Calculated properties

We ran r2SCAN meta-GGA on Ga4YCa3 (P4/mmm) and found that its C_abs/V of a small sphere in water (400–700 nm) is 18 μm²/μm³ and its C_abs/V of a small sphere in water (700–1350 nm) is 6.6 μm²/μm³.
We ran r2SCAN meta-GGA on Zn4Au2Ni (I4/mmm) and found that its C_abs/V of a small sphere in water (400–700 nm) is 26 μm²/μm³ and its C_abs/V of a small sphere in water (700–1350 nm) is 2.5 μm²/μm³.
When TiHf3C2As2 (P3m1) is calculated with r2SCAN meta-GGA, the C_abs/V of a small sphere in water (400–700 nm) is 12 μm²/μm³ and the C_abs/V of a small sphere in water (700–1350 nm) is 7.8 μm²/μm³.
We ran r2SCAN meta-GGA on Ca3Mg2Pt3 (P63/mcm) and found that its C_abs/V of a small sphere in water (400–700 nm) is 27 μm²/μm³ and its C_abs/V of a small sphere in water (700–1350 nm) is 5.1 μm²/μm³.
We ran r2SCAN meta-GGA on Zn3Cu2Ti (P4/mmm) and found that its C_abs/V of a small sphere in water (400–700 nm) is 19 μm²/μm³ and its C_abs/V of a small sphere in water (700–1350 nm) is 4.9 μm²/μm³.
We ran r²SCAN+U on Ti4Cu3LaO12 (Im-3) and found that its C_abs/V of a small sphere in water (400–700 nm) is 2.5 μm²/μm³ and its C_abs/V of a small sphere in water (700–1350 nm) is 1.5 μm²/μm³.
We ran r2SCAN meta-GGA on CuY (Cmcm) and found that its C_abs/V of a small sphere in water (400–700 nm) is 28 μm²/μm³ and its C_abs/V of a small sphere in water (700–1350 nm) is 5.7 μm²/μm³.
We ran r2SCAN meta-GGA on Ga5Cu7Zr (Imm2) and found that its C_abs/V of a small sphere in water (400–700 nm) is 13 μm²/μm³ and its C_abs/V of a small sphere in water (700–1350 nm) is 4.6 μm²/μm³.
When Pd8Ga2Te (C2/m) is calculated with r2SCAN meta-GGA, the C_abs/V of a small sphere in water (400–700 nm) is 19 μm²/μm³ and the C_abs/V of a small sphere in water (700–1350 nm) is 6.0 μm²/μm³.
When Ga3CoLa3Ge2 (P-62m) is calculated with r2SCAN meta-GGA, the C_abs/V of a small sphere in water (400–700 nm) is 10 μm²/μm³ and the C_abs/V of a small sphere in water (700–1350 nm) is 3.3 μm²/μm³.
When Ca2Cu2Al3 (C2/m) is calculated with r2SCAN meta-GGA, the C_abs/V of a small sphere in water (400–700 nm) is 19 μm²/μm³ and the C_abs/V of a small sphere in water (700–1350 nm) is 5.7 μm²/μm³.
When Ni4La3 (Immm) is calculated with r2SCAN meta-GGA, the C_abs/V of a small sphere in water (400–700 nm) is 14 μm²/μm³ and the C_abs/V of a small sphere in water (700–1350 nm) is 4.4 μm²/μm³.
We ran r2SCAN meta-GGA on Pt14PdGe (Cmmm) and found that its C_abs/V of a small sphere in water (400–700 nm) is 14 μm²/μm³ and its C_abs/V of a small sphere in water (700–1350 nm) is 2.0 μm²/μm³.
When Al5Zn4 (I4/mmm) is calculated with r2SCAN meta-GGA, the C_abs/V of a small sphere in water (400–700 nm) is 4.5 μm²/μm³ and the C_abs/V of a small sphere in water (700–1350 nm) is 1.1 μm²/μm³.
When PtSc4Ge3 (Pmm2) is calculated with r2SCAN meta-GGA, the C_abs/V of a small sphere in water (400–700 nm) is 17 μm²/μm³ and the C_abs/V of a small sphere in water (700–1350 nm) is 5.8 μm²/μm³.
We ran r2SCAN meta-GGA on Y2AsO (R-3m) and found that its C_abs/V of a small sphere in water (400–700 nm) is 19 μm²/μm³ and its C_abs/V of a small sphere in water (700–1350 nm) is 15 μm²/μm³.
We ran r2SCAN meta-GGA on AgPt12Sb3 (P4/mmm) and found that its C_abs/V of a small sphere in water (400–700 nm) is 9.1 μm²/μm³ and its C_abs/V of a small sphere in water (700–1350 nm) is 2.9 μm²/μm³.
We ran r2SCAN meta-GGA on NiFeV2 (P4/mmm) and found that its C_abs/V of a small sphere in water (400–700 nm) is 12 μm²/μm³ and its C_abs/V of a small sphere in water (700–1350 nm) is 5.1 μm²/μm³.
When Al2Pd3Hf (P-3m1) is calculated with r2SCAN meta-GGA, the C_abs/V of a small sphere in water (400–700 nm) is 22 μm²/μm³ and the C_abs/V of a small sphere in water (700–1350 nm) is 6.8 μm²/μm³.
We ran r2SCAN meta-GGA on MnYGe3 (P6_3/mmc) and found that its C_abs/V of a small sphere in water (400–700 nm) is 11 μm²/μm³ and its C_abs/V of a small sphere in water (700–1350 nm) is 5.1 μm²/μm³.
When Al2Ir3Zr (P4/mmm) is calculated with r2SCAN meta-GGA, the C_abs/V of a small sphere in water (400–700 nm) is 12 μm²/μm³ and the C_abs/V of a small sphere in water (700–1350 nm) is 9.7 μm²/μm³.
When Ca2Ni3AgAs4 (P-4m2) is calculated with r2SCAN meta-GGA, the C_abs/V of a small sphere in water (400–700 nm) is 24 μm²/μm³ and the C_abs/V of a small sphere in water (700–1350 nm) is 6.2 μm²/μm³.
When Pd7MgSe2 (I4/mmm) is calculated with r2SCAN meta-GGA, the C_abs/V of a small sphere in water (400–700 nm) is 18 μm²/μm³ and the C_abs/V of a small sphere in water (700–1350 nm) is 4.4 μm²/μm³.
When Ga2Rh (Cmcm) is calculated with r2SCAN meta-GGA, the C_abs/V of a small sphere in water (400–700 nm) is 12 μm²/μm³ and the C_abs/V of a small sphere in water (700–1350 nm) is 5.7 μm²/μm³.